First-principles data

According to r2SCAN meta-GGA, Ag₂AsO₄ in Fddd has an Ag 4d partial density of states at the Fermi level per eV per Ag atom of 0.47, an As 4s partial density of states at the Fermi level per eV per As atom of 0.002, an As 4p partial density of states at the Fermi level per eV per As atom of 0.016 and an O 2p partial density of states at the Fermi level per eV per O atom of 0.19.